crystal & space group & case & theory & result & experimental value \\
\hline
ThAu2 & P6/mmm & - & r²SCAN & unit-cell parameter a 4.764 Å; unit-cell parameter c 3.481 Å & a = 4.74, c = 3.402 Å (AlB2 type) \\
ordered Ge0.25Si0.75O2 & Immm & - & PBE & unit-cell parameter a 5.497 Å; cell length b 6.050 Å; unit-cell parameter c 6.104 Å; density 4.660 g cm⁻³; average distance from each atom to its closest neighbor 1.789 Å; separation of the closest pair of atoms 1.772 Å & - \\
ordered Cd0.75Hg0.25Se & P3m1 & Ga_Cd (site 1 of 3), sublattice concentration 1/12 & PBEsol & unit-cell parameter a 4.320 Å; unit-cell parameter c 14.05 Å; doped-site bond distance d_avg, averaged over the 4 nearest neighbours 2.496 Å; relative change in volume per atom -0.223 % & - \\
AgP2BiS6 & - & 2D sheet & PBE & unit-cell parameter a 6.462 Å; out-of-plane distance between the outermost atoms 3.444 Å & - \\
TlBPAs & R3m & - & PBEsol & unit-cell parameter a 3.746 Å; unit-cell parameter c 19.47 Å & - \\
ordered CdSe0.2Te0.8 & Cm & Al_Cd (site 3 of 5), sublattice concentration 1/15 & PBEsol & unit-cell parameter a 7.893 Å; cell length b 4.549 Å; unit-cell parameter c 18.59 Å; doped-site bond distance d_avg, averaged over the 4 nearest neighbours 2.660 Å; relative change in volume per atom -0.088 % & - \\
calcium zirconium oxide & P3m1 & +2% biaxial strain in the (0001) plane, indexed on the ordered cell & LDA & unit-cell parameter a 3.596 Å; unit-cell parameter c 5.467 Å & - \\
Hf4Co7Ge6 & Im-3m & - & PBE & unit-cell parameter a 7.839 Å & - \\